clean Mo(110), bis(ethylbenzene)molybdenum adsorbed on a full inhibitor layer of trimethoxy(propyl)silane (bound by Si(nPr)(OMe)3 → SiC5H13O2* + CH2O* + ½ H2; 2.0 per nm²), 1.54 nm² surface unit cell | rev-vdW-DF2//r2SCAN+rVV10 (remark: not checked against measurements) | ΔE_ads for the molecularly adsorbed state (negative = stable): -0.74 eV
amorphous SiO2 surface bearing 4.1 OH groups per nm², methoxo(methyl)bis(methylcyclopentadienyl)hafnium adsorbed on a full inhibitor layer of bis(dimethylamino)dimethylsilane (bound by SiMe2(NMe2)2 + H* → SiC4H12N* + C2H7N; 2.1 per nm²), 1.45 nm² surface unit cell | HSE06-D3(BJ)//r2SCAN+rVV10 (remark: not checked against measurements; one patch of a glass that a learned potential made; the slab has a lower form) | ΔE_ads for the molecularly adsorbed state (negative = stable): -1.01 eV
clean W(110), AlCl3 adsorbed on a full inhibitor layer of aniline (bound by aniline → C6H6N* + ½ H2; 2.0 per nm²), 1.48 nm² surface unit cell | rev-vdW-DF2//r2SCAN+rVV10 (remark: not checked against measurements) | ΔE_ads for the molecularly adsorbed state (negative = stable): -2.51 eV
clean Ru(0001), tetrakis(dimethylamido)hafnium adsorbed on a full inhibitor layer of diethyl sulfide (bound by Et2S → C2H5S* + C2H5*; 2.5 per nm²), 1.57 nm² surface unit cell | r2SCAN+rVV10 (remark: not checked against measurements) | ΔE_ads for the molecularly adsorbed state (negative = stable): -0.89 eV
OH- and NH-terminated β-Si3N4(0001) (6.0 OH/nm², 6.0 NH/nm²), bis(cyclopentadienyl)ruthenium adsorbed, 1.50 nm² surface unit cell | optB88-vdW//r2SCAN+rVV10 (remark: not checked against measurements; the slab has a lower form) | ΔE_ads for the molecularly adsorbed state (negative = stable): -0.76 eV
amorphous Al2O3 surface bearing 7.2 OH groups per nm², tetrakis(dimethylamido)molybdenum adsorbed on a full inhibitor layer of (dimethylamino)trimethylsilane (bound by SiMe3(NMe2) + H* → SiC3H9* + C2H7N; 2.7 per nm²), less one molecule per cell,, 1.11 nm² surface unit cell | rev-vdW-DF2//r2SCAN+rVV10 (remark: not checked against measurements; one patch of a glass that a learned potential made; the slab has a lower form) | ΔE_ads for the molecularly adsorbed state (negative = stable): -0.77 eV
clean (100)-oriented TiN surface, pyrrole adsorbed, 1.16 nm² surface unit cell | r2SCAN+rVV10 (remark: not checked against measurements) | ΔE_ads for the molecularly adsorbed state (negative = stable): -0.80 eV
amorphous HfO2 with 6.7 OH per nm², H2O adsorbed on a full inhibitor layer of CF3COOH (bound by CF3COOH + OH* → C2O2F3* + H2O; 4.2 per nm²), 1.19 nm² cell | r2SCAN+rVV10 (remark: this method missed its lab check on layers' densities and losses; one patch of a glass that a learned potential made) | ΔE_ads for the molecularly adsorbed state (negative = stable): -1.26 eV